{"compound": "interstitial O in amorphous In-Ga-Zn oxide (In:Ga:Zn = 2:1:2)", "system": "at a site where it rests at charge 0 as a peroxide ion, with O bonded to Ga at 1.97 Å, In at 2.24 Å, and O bonded to Zn at 1.98 Å, Zn at 2.00 Å, Zn at 2.43 Å", "method": "DFT (r2SCAN)", "remark": "a learned potential made the glass; not checked against measurements, and a related check on crystals missed; a single hole may be bound too weakly; one site in one model; a lower form exists; includes a lasting rearrangement of the glass", "effective two-electron correlation energy (U_eff) [eV]": -0.47}
{"compound": "a Ge vacancy near the interface of SiO2 on Si0.75Ge0.25(110) strained to Si", "system": "4.8 Å into the Si0.75Ge0.25 from interface 1, at a site bonded to 1 Ge + 3 Si", "method": "DFT (r2SCAN)", "remark": "one site in one model; a nearby site is lower; a lower state of another sort isn't counted; the carrier is trapped on other atoms nearby; the same calculation in HSE06 missed its lab check", "effective correlation energy U_eff at charge state 0 [eV]": 0.64, "effective correlation energy U_eff at charge state -1 [eV]": 0.15}
{"compound": "oxygen vacancy (V_O) close to the interface between amorphous La2O3 and amorphous HfO2", "system": "site with 1 Hf and 3 La neighbors in amorphous La2O3, 0.5 Å away from interface 1", "method": "TASK", "remark": "one site in one model; a lower structure may be missing; the same calculation in HSE06 missed its lab check", "effective correlation energy U_eff at charge state +1 [eV]": 0.37}
{"compound": "Ga vacancy near the interface of SiO2 on the polar faces of Al0.25Ga0.75N", "system": "d = 1.2 Å from interface 2 into Al0.25Ga0.75N, (000-1) N-face of Al0.25Ga0.75N abutting SiO2, NN: 4 N", "method": "hybrid DFT (HSE06)", "remark": "one site in one model; includes a wider rearrangement of the stack; not converged with the cell's size; this method missed its lab check", "effective correlation energy U_eff at charge state +1 [eV]": 0.16}
{"compound": "an As vacancy near the interface of Al2O3 on Ga-terminated GaAs(001)", "system": "1.7 Å into the GaAs from interface 1, the upper cation-terminated (001) face of GaAs against Al2O3, at a site bonded to 4 Ga", "method": "hybrid DFT (HSE06)", "remark": "one site in one model; the defect moves or rebonds away from this site; includes a wider rearrangement of the stack; a lower state of another sort isn't counted; not converged with the cell's size; this method missed its lab check", "effective correlation energy U_eff at charge state +2 [eV]": 0.32, "effective correlation energy U_eff at charge state +1 [eV]": 1.03, "effective correlation energy U_eff at charge state 0 [eV]": 0.00}
{"compound": "near-interface O interstitial in the o-HfO2(100)/a-SiO2 stack", "system": "5.6 Å into the orthorhombic HfO2 from interface 2, bonded to 3 Hf + 1 O at charge 0, bonded to 3 Hf at charge -2", "method": "hybrid DFT (HSE06)", "remark": "one site in one model; this method missed its lab check", "effective correlation energy U_eff at charge state -1 [eV]": -1.08}
{"compound": "interstitial O near the interface of amorphous HfO2 on amorphous InGa3Zn2O8", "system": "3.1 Å into the amorphous HfO2 from interface 1, bonded to 1 Hf + 2 O at charge +2, bonded to 4 Hf at charge -2", "method": "TASK", "remark": "one site in one model; the defect moves or rebonds away from this site; its depth differs with its charge; the same calculation in HSE06 missed its lab check", "effective correlation energy U_eff at charge state +1 [eV]": 0.65}
{"compound": "interstitial C near the interface of SiO2 on the polar faces of 4H-SiC (model 3)", "system": "4.9 Å into the amorphous SiO2 from interface 1, the Si face, (0001), of 4H-SiC against SiO2, bonded to 1 O + 1 Si at charge +2, bonded to 1 O + 2 Si at charge -1", "method": "TASK", "remark": "one site in one model; includes a wider rearrangement of the stack; the defect moves or rebonds away from this site; not converged with the cell's size; its depth differs with its charge; the same calculation in HSE06 missed its lab check", "effective correlation energy U_eff at charge state +1 [eV]": -1.15}
{"compound": "vacant Ga site near the interface of pseudomorphic Al0.25Ga0.75N on GaN(0001)", "system": "interface 2: N-polar GaN(000-1) in contact with Al0.25Ga0.75N, site 3.5 Å into Al0.25Ga0.75N with 4 N neighbours", "method": "HISS", "remark": "one site in one model; the same calculation in HSE06 missed its lab check", "effective correlation energy U_eff at charge state -1 [eV]": 0.51, "effective correlation energy U_eff at charge state -2 [eV]": 0.46}
{"compound": "Ga vacancy near the GaN(1-100)/SiO2 interface", "system": "3.4-Å depth into GaN relative to interface 2, bonded to 4 N atoms", "method": "TASK", "remark": "one site in one model; the same calculation in HSE06 missed its lab check", "effective correlation energy U_eff at charge state -1 [eV]": 0.42, "effective correlation energy U_eff at charge state -2 [eV]": 0.61}
{"compound": "interstitial O in amorphous In-Zn oxide (In:Zn = 1:3)", "system": "at a site where it rests at charge 0 as a peroxide ion, with O bonded to Zn at 2.01 Å, Zn at 2.09 Å, In at 2.21 Å, and O bonded to Zn at 1.97 Å, In at 2.15 Å", "method": "hybrid DFT (HSE06)", "remark": "a learned potential made the glass; not checked against measurements, and a related check on crystals missed; a single hole may be bound too weakly; one site in one model", "effective two-electron correlation energy (U_eff) [eV]": -1.03}
{"compound": "an O vacancy near the interface of GeO2 on Ge(110)", "system": "5.2 Å into the amorphous GeO2 from interface 1, at a site bonded to 2 Ge", "method": "TASK", "remark": "one site in one model; the same calculation in HSE06 missed its lab check", "effective correlation energy U_eff at charge state +1 [eV]": -1.25}
{"compound": "near-interface O interstitial in Al2O3/Si(001)", "system": "interface 2, lower Si (001) face/Al2O3, 1.9 Å on the Si side, 2 Si coordination for charge 0, 2 Si coordination for charge -2", "method": "DFT (r2SCAN)", "remark": "one site in one model; includes a wider rearrangement of the stack; its rebonding leaves an atom further out short of a bond; not converged with the cell's size; its depth differs with its charge; the same calculation in HSE06 missed its lab check", "effective correlation energy U_eff at charge state -1 [eV]": 0.05}
{"compound": "near-interface O interstitial in HfO2/Ge(001)", "system": "1.1 Å into the Ge from interface 1, the upper (001) face of Ge against HfO2, bonded to 2 Ge at charge +2, bonded to 1 Ge + 1 Hf at charge -2", "method": "HISS", "remark": "one site in one model; includes a wider rearrangement of the stack; not converged with the cell's size; the same calculation in HSE06 missed its lab check", "effective correlation energy U_eff at charge state +1 [eV]": -0.56}
{"compound": "interstitial C near the interface of amorphous Al2O3 on amorphous InGa3Zn2O8", "system": "0.8 Å into the amorphous InGa3Zn2O8 from interface 2, bonded to 1 Ga + 2 O at charge +2, bonded to 1 Ga + 1 In + 1 O at charge 0", "method": "hybrid DFT (HSE06)", "remark": "one site in one model; includes a wider rearrangement of the stack; this method missed its lab check", "effective correlation energy U_eff at charge state +1 [eV]": -1.17}
{"compound": "Mo replacing Si near the interface of amorphous SiO2 on a single MoS2 layer", "system": "at a depth of 3.1 Å in amorphous SiO2 from interface 2, 4-fold coordinated by O", "method": "r2SCAN+rVV10", "remark": "one site in one model; includes a wider rearrangement of the stack; the defect moves or rebonds away from this site; not converged with the cell's size; the same calculation in HSE06 missed its lab check", "effective correlation energy U_eff at charge state 0 [eV]": 2.06}
{"compound": "vacancy on a W site near the interface of amorphous HfO2 on monolayer WSe2", "system": "interface 1, 3.2 Å into the single-layer WSe2, bonded to 6 Se", "method": "HSE06+D3(BJ)", "remark": "one site in one model; the carrier is trapped on other atoms nearby; the defect moves or rebonds away from this site; not converged with the cell's size; this method missed its lab check", "effective correlation energy U_eff at charge state +2 [eV]": 0.42}
{"compound": "N vacancy near the interface of Si3N4 on the polar faces of GaN", "system": "interface 2 between GaN (N face, (000-1)) and amorphous Si3N4, 3.7 Å into the Si3N4, 3 Si nearest neighbours", "method": "hybrid DFT (HSE06)", "remark": "one site in one model; includes a wider rearrangement of the stack; not converged with the cell's size; this method missed its lab check", "effective correlation energy U_eff at charge state +2 [eV]": 0.02}
{"compound": "near-interface O interstitial at Al2O3 on Al0.25Ga0.75N(0001)", "system": "3.8 Å on the Al2O3 side of interface 1 (Ga-face Al0.25Ga0.75N(0001)/a-Al2O3), bonded to 2 Al + 1 O at charge 0 and to 3 Al at charge -2", "method": "HISS", "remark": "one site in one model; the same calculation in HSE06 missed its lab check", "effective correlation energy U_eff at charge state -1 [eV]": -0.59}
{"compound": "interstitial O near the interface of Al2O3 on GaN(0001)", "system": "3.8 Å into the amorphous Al2O3 from interface 1, the Ga face, (0001), of GaN against Al2O3, bonded to 2 Al + 1 O at charge 0, bonded to 3 Al at charge -2", "method": "DFT (r2SCAN)", "remark": "one site in one model; the same calculation in HSE06 missed its lab check", "effective correlation energy U_eff at charge state -1 [eV]": -0.12}